First-principles data

PBEsol gives orthorhombic Pbcn (non-polar) HfO2 doped with Mo at a 6.25% cation-site fraction, charge balanced by cation vacancies at a 3.12% cation-site fraction (cell and ions relaxed to zero stress, single Hf29Mo2O64 SQS cell) (remark: not checked against measurements) a shortest cell edge in the pseudocubic setting of 4.947 Å, a median of the three pseudocubic lattice parameters of 5.132 Å and a max(apc, bpc, cpc) of 5.594 Å.